## non-crystalline Ta$_2$O$_5$, reaction Ta-O + NH3 → Ta-NH2 + H-O of one molecule with one Ta-O bond, single representative site, initially r(Ta–O) = 2.13 Å, 6 O on the attacked Ta, 3 Ta on the leaving O, angles to the bond 98°/147°, transition state
r²SCAN+rVV10 results
remark: a learned potential made the glass; the attacked bond doesn't fully break
interatomic distance from the attacked Ta center to the leaving-group O: 2.54 Å
d(Ta–N) between the attacked atom and the N from the molecule: 1.99 Å
N(molecule)–H(transferred) distance: 1.69 Å
interatomic distance between the departing O and the migrating H: 1.04 Å